First-principles data

r²SCAN run on Al5RhRu4 (space group P4/mmm) finished: interband contribution to ε_2 at 0.5 eV = 41, interband contribution to ε_2 at 0.75 eV = 11, interband contribution to ε_2 at 1 eV = 6.7, interband contribution to ε_2 at 1.25 eV = 5.8, interband contribution to ε_2 at 1.5 eV = 5.0, interband contribution to ε_2 at 2 eV = 5.0
r²SCAN+rVV10 run on CuSbTe (space group C2/m) finished: interband contribution to ε_2 at 0.5 eV = 4.1, interband contribution to ε_2 at 0.75 eV = 3.4, interband contribution to ε_2 at 1 eV = 4.0, interband contribution to ε_2 at 1.25 eV = 5.8, interband contribution to ε_2 at 1.5 eV = 6.4, interband contribution to ε_2 at 2 eV = 13
r²SCAN run on Al9CaNi (space group P6_3/mmc) finished: interband contribution to ε_2 at 0.5 eV = 75, interband contribution to ε_2 at 0.75 eV = 74, interband contribution to ε_2 at 1 eV = 57, interband contribution to ε_2 at 1.25 eV = 61, interband contribution to ε_2 at 1.5 eV = 49, interband contribution to ε_2 at 2 eV = 37
r²SCAN+rVV10 run on C20H20F6O4PS8 (space group P-1) finished: interband contribution to ε_2 at 3 eV = 2.1, interband contribution to ε_2 at 5 eV = 2.3
r²SCAN run on CuGa5In (space group P4/mmm) finished: interband contribution to ε_2 at 3 eV = 6.6, interband contribution to ε_2 at 5 eV = 2.3
r²SCAN run on GaN4Ti8 (space group I4/m) finished: interband contribution to ε_2 at 3 eV = 14, interband contribution to ε_2 at 5 eV = 8.8
r²SCAN run on ScCu5Al7 (space group Imm2) finished: interband contribution to ε_2 at 3 eV = 22, interband contribution to ε_2 at 5 eV = 7.0
r²SCAN run on Cu2NbTi2Zn5 (space group P4/mbm) finished: interband contribution to ε_2 at 3 eV = 13, interband contribution to ε_2 at 5 eV = 10
r²SCAN run on AgAuMnZn (space group F-43m) finished: interband contribution to ε_2 at 0.5 eV = 66, interband contribution to ε_2 at 0.75 eV = 19, interband contribution to ε_2 at 1 eV = 17, interband contribution to ε_2 at 1.25 eV = 21, interband contribution to ε_2 at 1.5 eV = 8.0, interband contribution to ε_2 at 2 eV = 4.0
r²SCAN run on La2PdRh (space group C2/m) finished: interband contribution to ε_2 at 3 eV = 15, interband contribution to ε_2 at 5 eV = 8.2
r²SCAN run on Cu2S2Tl (space group I4/mmm) finished: interband contribution to ε_2 at 0.5 eV = 25, interband contribution to ε_2 at 0.75 eV = 5.7, interband contribution to ε_2 at 1 eV = 0.71, interband contribution to ε_2 at 1.25 eV = 0.44, interband contribution to ε_2 at 1.5 eV = 0.34, interband contribution to ε_2 at 2 eV = 2.1
r²SCAN+rVV10 run on InGeTe3 (space group P21/m) finished: interband contribution to ε_2 at 0.5 eV = 19, interband contribution to ε_2 at 0.75 eV = 15, interband contribution to ε_2 at 1 eV = 15, interband contribution to ε_2 at 1.25 eV = 15, interband contribution to ε_2 at 1.5 eV = 12, interband contribution to ε_2 at 2 eV = 15
r²SCAN+rVV10 run on As2Au3Ba3 (space group Cmcm) finished: interband contribution to ε_2 at 3 eV = 8.5, interband contribution to ε_2 at 5 eV = 5.8
r²SCAN run on Sc2Cu2Sn (space group Cmmm) finished: interband contribution to ε_2 at 0.5 eV = 50, interband contribution to ε_2 at 0.75 eV = 36, interband contribution to ε_2 at 1 eV = 25, interband contribution to ε_2 at 1.25 eV = 20, interband contribution to ε_2 at 1.5 eV = 16, interband contribution to ε_2 at 2 eV = 17
r²SCAN run on Ir5Zr (space group Cmmm) finished: interband contribution to ε_2 at 3 eV = 21, interband contribution to ε_2 at 5 eV = 11
r²SCAN run on As2CaRh (space group I4/mmm) finished: interband contribution to ε_2 at 3 eV = 7.0, interband contribution to ε_2 at 5 eV = 5.3
r²SCAN run on CLa2P2Ru2 (space group C2/m) finished: interband contribution to ε_2 at 0.5 eV = 26, interband contribution to ε_2 at 0.75 eV = 24, interband contribution to ε_2 at 1 eV = 24, interband contribution to ε_2 at 1.25 eV = 25, interband contribution to ε_2 at 1.5 eV = 23, interband contribution to ε_2 at 2 eV = 18
r²SCAN run on Au4Mg3Zn7 (space group C2/m) finished: interband contribution to ε_2 at 0.5 eV = 95, interband contribution to ε_2 at 0.75 eV = 63, interband contribution to ε_2 at 1 eV = 50, interband contribution to ε_2 at 1.25 eV = 39, interband contribution to ε_2 at 1.5 eV = 33, interband contribution to ε_2 at 2 eV = 20
r²SCAN run on Au4Ga3La2Si (space group P-4m2) finished: interband contribution to ε_2 at 3 eV = 9.1, interband contribution to ε_2 at 5 eV = 7.2
r²SCAN run on Sb2ScV2Zr (space group I4mm) finished: interband contribution to ε_2 at 3 eV = 11, interband contribution to ε_2 at 5 eV = 9.1
r²SCAN run on Al3MgSr2 (space group R-3m) finished: interband contribution to ε_2 at 0.5 eV = 40, interband contribution to ε_2 at 0.75 eV = 36, interband contribution to ε_2 at 1 eV = 36, interband contribution to ε_2 at 1.25 eV = 25, interband contribution to ε_2 at 1.5 eV = 19, interband contribution to ε_2 at 2 eV = 15
r²SCAN run on Mn5Ru3 (space group Pmmm) finished: interband contribution to ε_2 at 0.5 eV = 85, interband contribution to ε_2 at 0.75 eV = 60, interband contribution to ε_2 at 1 eV = 45, interband contribution to ε_2 at 1.25 eV = 34, interband contribution to ε_2 at 1.5 eV = 27, interband contribution to ε_2 at 2 eV = 20
r²SCAN run on CoCuHf4 (space group P4/mmm) finished: interband contribution to ε_2 at 3 eV = 17, interband contribution to ε_2 at 5 eV = 8.5
r²SCAN run on Sr2PdPt3Sn4 (space group P-4m2) finished: interband contribution to ε_2 at 0.5 eV = 51, interband contribution to ε_2 at 0.75 eV = 59, interband contribution to ε_2 at 1 eV = 40, interband contribution to ε_2 at 1.25 eV = 25, interband contribution to ε_2 at 1.5 eV = 20, interband contribution to ε_2 at 2 eV = 11